Computed values

## rhombohedral Y<sub>4</sub>Ir<sub>3</sub> (R-3m)
DFT-r2SCAN results
states at Fermi level with spin-orbit coupling: 0.45 per eV per atom
cohesive energy with spin-orbit coupling: 5.90 eV/atom